{"compound": "tetragonal rutile SnO2", "system": "cadmium atom occupying a tin lattice site, net spin 3 μB at charge +1 and 2 μB at charge 0, in a metastable form at charge 0", "method": "HSE06", "transition level above valence band (+1/0) [eV]": 0.54, "transition level below conduction band (+1/0) [eV]": 2.32}
{"compound": "Ge-I", "system": "platinum at a substitutional site, in its lowest form at each charge", "method": "HSE06", "remark": "the spin is unsure", "transition level above valence band (+1/0) [eV]": 0.09, "pressure coefficient of the transition level's height above the valence band (+1/0) [meV/GPa]": -7, "pressure coefficient of the transition level's depth below the conduction band (+1/0) [meV/GPa]": 58, "measured": "Ge (Fd-3m): defect level below the conduction band = 0.17 eV (for Pt, electron trap, donor assignment questioned, DLTS)"}
{"compound": "β-Ga2O3", "space_group": "C2/m", "system": "P on O's site, on the O site with 4 Ga neighbours at a mean 2.01 Å, and after taking an electron on the O site with 3 Ga neighbours at a mean 1.87 Å, net spin 0 μB at charge +7 and 1 μB at charge +6", "method": "HISS", "remark": "it has rearranged away from the named sites; the same atoms are lower as another defect; one charge is never the lowest (negative U); an unsure charge correction; this method missed its lab check", "transition level above valence band (+7/+6) [eV]": 2.33, "transition level below conduction band (+7/+6) [eV]": 3.06}
{"compound": "HfSiO4", "space_group": "I41/amd", "system": "silicon–nitrogen complex (Si_Hf–N_O), in its lowest form at each charge", "method": "DD-r²SCAN", "remark": "not checked against measurements", "transition level above valence band (0/-1) [eV]": 3.43, "pressure coefficient of the transition level's height above the valence band (0/-1) [meV/GPa]": 34, "pressure coefficient of the transition level's depth below the conduction band (0/-1) [meV/GPa]": -10}
{"compound": "hexagonal La2O3", "space_group": "P-3m1", "system": "vacancy–hafnium complex (Vac_O–Hf_La), in its lowest form at each charge", "method": "HSE06", "remark": "not checked against measurements", "transition level above valence band (+3/+2) [eV]": 4.02}
{"compound": "Co on B's site in free-standing monolayer h-BN", "method": "dielectric-dependent range-separated hybrid r²SCAN", "remark": "such values missed their lab check", "transition level above valence band (+1/0) [eV]": 0.84, "transition level relative to the vacuum level (+1/0) [eV]": -7.01, "transition level above valence band (0/-1) [eV]": 4.23, "transition level relative to the vacuum level (0/-1) [eV]": -3.62}
{"compound": "intralayer Pd interstitial in free-standing monolayer 2H-MoSe2", "method": "rev-vdW-DF2", "remark": "the same atoms are lower as another defect; such values missed their lab check", "transition level above valence band (0/-1) [eV]": 1.47, "transition level below conduction band (0/-1) [eV]": 0.02, "transition level relative to the vacuum level (0/-1) [eV]": -4.06, "transition level above valence band (-1/-2) [eV]": 2.03, "transition level below conduction band (-1/-2) [eV]": -0.53, "transition level relative to the vacuum level (-1/-2) [eV]": -3.51}
{"compound": "cubic Dy2O3", "system": "niobium atom occupying a dysprosium lattice site, on the 8a site with 6 O neighbours at a mean 2.28 Å", "method": "DD-RSH-CAM", "remark": "less sure for a partly filled d or f shell; a charge may not be stable; the host's gap may be too wide", "transition level above valence band (-1/-2) [eV]": 6.59, "transition level below conduction band (-1/-2) [eV]": 0.13}